First-principles data

an extra Co atom in fluorosilicate glass (SiOF) with 7% F, charge +1, mean over cells' lowest sites by r2SCAN (remark: the glass is a bond-switching model) -> QTAIM charge of Co 0.82 e, net magnetic moment (spin) 2 μ_B
one Hf atom filling a single Al vacancy 2.1 Å beneath the Al/Ni-terminated (110) facet of NiAl by rev-vdW-DF2 (remark: this method missed its lab check on pure metals) -> Hf_Al defect formation energy with chemical potentials from solid Hf and solid Al 0.49 eV, energy of segregation from the corresponding site 4.2 Å deep to this site (negative if favorable) -0.25 eV
gaseous Me2CO, name: acetone by binary-encounter-Bethe (BEB) theory on Hartree-Fock orbitals with an ωB97M-V threshold -> peak electron-impact TICS 8.58 Å²
Si0.5Ge0.5(100)-(2×1) with one Cl per dimer atom, etch step (*Si)GeCl3 + *Si-Cl → *Si-*Si + GeCl4(g), where the two that stay were already bonded before the step (GeCl4 leaving, with a neighbour's Cl; once the site has reacted with 2 Cl2), at a site where one Ge atom starts bonded to Cl at 2.17, Cl at 2.17, Cl at 2.17, Si at 2.52 Å, 1.22 nm² cell by transition-state theory on r2SCAN+rVV10 (remark: this method missed its lab check on barriers; a lower path may exist; includes the strain of a crowded layer; one random arrangement of the alloy) -> log10(k [s⁻¹]) of the activated step at 25 °C 6.4, log10(k [s⁻¹]) of the activated step at 250 °C 10.0, log10(k [s⁻¹]) of the activated step at 600 °C 11.9
aqueous complexation reaction [Sc(H2O)7]³⁺ + H2PO4⁻ = [Sc(H2PO4)(H2O)5]²⁺ + 2 H2O, ligand, in any protonation state: phosphate by ωB97M-V/SMD//B3LYP-D4 with no outer waters (remark: this method missed its lab check; the method's mean absolute error on like measurements is 8.1 log units) -> log10 of the complex formation constant at 25 °C 11.3, ΔG°_rxn(25 °C) -64.6 kJ mol⁻¹
Au (gold) (Fm-3m), Ni_Au at the (111) intrinsic stacking fault by r2SCAN -> Bader charge of Ni at the site nearest the fault plane 0.46 e, d_min(Ni–X) at the site nearest the fault plane, X = any neighboring atom 2.855 Å, Bader charge on Ni in the bulk-like region far from the fault 0.39 e, nearest-neighbor distance of Ni far from the fault 2.843 Å, V_rel (far from the fault) -6.4 Å^3
amorphous indium-gallium oxide (1:5 In:Ga), Ga atom (bonded to 4 O; 3.18 Å from the defect) at interstitial H (charge -1; as H on metal; nearest metals Ga at 1.6 Å, In at 2.5 Å, Ga at 3.0 Å, Ga at 3.2 Å and Ga at 3.5 Å) by r2SCAN (remark: not checked against measurements; a learned potential made the glass; usually not the lowest form at this charge; without the cell's charged background, about 0.2 eV higher per unit of positive charge; with the core hole its sign may differ) -> Ga 1s BE shift (initial state only) vs. mean Ga BE of the defect-free film -0.24 eV, Ga 1s binding energy shift in the initial-state approximation, relative to the same atom without the defect -0.01 eV
gaseous BF2(OH), name: difluoro(hydroxy)borane by ωB97X-D3(BJ) -> smallest boron–fluorine internuclear separation (central atom to ligand) 1.324 Å, max. central atom-ligand distance d(B-F) 1.334 Å, R_B–O 1.351 Å, bond angle ∠(F–B–F) 118 deg, smallest fluorine–boron–oxygen angle 120 deg, maximum F-B-O angle 122 deg
the gas-phase dissociation GaMe3(PH3) → GaMe3 + PH3 by CCSD(T)//ωB97X-D3(BJ) (remark: not checked against measurements) -> ΔE_diss(0 K) 0.29 eV
TiN(001)/monoclinic HfO2(010)/TiN(001) capacitor with excess oxygen (7.5 atoms/nm²), Hf atom (bonded to 1 F at 2.02 Å and 5 O at 2.02 to 2.19 Å; bonded to the added F; 3.1 Å into the monoclinic HfO2(010) from the electrode's outer plane) at F on O's site (1.6 Å into the monoclinic HfO2(010) from the electrode's outer plane) in a stack by PBEsol ΔSCF on r2SCAN geometries (remark: atoms' shifts narrowly missed their lab check; one small model of the interface; the oxide's binding energies are probably too high) -> Hf 4f chemical shift with respect to HfF4 vapour (solid's binding energy from the Fermi level, vapour's from the vacuum level) -8.53 eV
gas-phase oxidative addition Ir(C2H4)Cp + NH3 → IrH(C2H4)(NH2)Cp by transition-state theory with Eckart tunneling on PW6B95-D3(BJ)//ωB97X-D3(BJ) (remark: the same calculation in ωB97M-V missed its lab check on rates; overstated, as the saddle lies below the reactants; may be far slower at low pressure) -> common logarithm of the high-pressure limiting rate coefficient in cm³ molecule⁻¹ s⁻¹ at 100 °C -14.4, common logarithm of the high-pressure limiting rate coefficient in cm³ molecule⁻¹ s⁻¹ at 200 °C -14.2, common logarithm of the high-pressure limiting rate coefficient in cm³ molecule⁻¹ s⁻¹ at 300 °C -14.1, common logarithm of the high-pressure limiting rate coefficient in cm³ molecule⁻¹ s⁻¹ at 400 °C -13.9
alpha-aluminum(III) oxide (R-3c), O self-interstitial, charge +1, spin 1/2, about C1 symmetry, nucleus: Al with 6 O at 1.81 to 1.98 Å, 2.44 Å from the atom with the most spin by PBEsol on HSE06 geometries (remark: the isotropic part lacks core polarization) -> isotropic ²⁷Al HFCC 6.58 MHz, ²⁷Al dipolar hyperfine coupling b (A_∥ = a_iso + 2b) 1.55 MHz
clean Ir(111), surface Ir atom (bonded to 9 Ir; level with the surface's top heavy atom; one of 16 alike) by RPBE ΔSCF on r2SCAN+rVV10 geometries -> BE(Ir 4f7/2) relative to the Fermi edge with single-line experimental calibration 60.34 eV, Ir 4f7/2 CLS relative to the substrate component -0.47 eV
bare W(110), Ru atom (bonded to 7 C, and to 3 W of the surface) of intact adsorbed (2,4-dimethylpentadienyl)(ethylcyclopentadienyl)ruthenium, coverage 0.88 per nm² by r2SCAN on r2SCAN+rVV10 geometries (remark: partly dissociated, with a bond stretched by over 18%) -> Q_Bader of Ru (ground state) 0.16 e, net Bader charge of the core-ionized ruthenium atom, core-hole charge included -0.13 e, Bader electron gain ΔN of the adsorbate in response to core ionization (overestimates the transferred charge) 0.98
Ni(iPr-amd) adsorbed on Ni/Si-terminated NiSi(111), iPr-amd: N,N'-diisopropylacetamidinate by RPBE//rev-vdW-DF2 (remark: the same calculation in rev-vdW-DF2 missed its lab check) -> formation energy taking Ni(s), CH4(g), NH3(g) and H2(g) as the reference states 7.22 eV
aqueous cleavage of the B-O bond of B(OH)2-OPO(OH)2 (a cluster model of borophosphosilicate glass) by HF, 3 further explicit waters, etchant at 1 mol/L, associative path by ωB97M-V/C-PCM//B3LYP-D4 (remark: this method missed its lab check; the change with temperature is unreliable) -> log10 of the Eyring rate constant per bond (s⁻¹) at 80 °C and 1 M etchant 6.2